DFT results

According to DFT-r2SCAN, the 121Sb Mössbauer effect in NdMo2SbO9 (No. 15) has a Sb IS vs. InSb of -3.77 mm/s, a Mössbauer quadrupole coupling of antimony of 17.58 mm/s, a main component V_zz of the EFG tensor at Sb of -40.1 ×10²¹ V/m² and a (V_xx − V_yy)/V_zz at the Sb site of 0.04. At the r2SCAN+rVV10 level, K2MoOS3 (Pnma) shows a b-axis electron effective mass of 0.72 m0, an electron mass parallel to the a-axis of 1.8 m0 and a c-axis electron effective mass of 2.8 m0.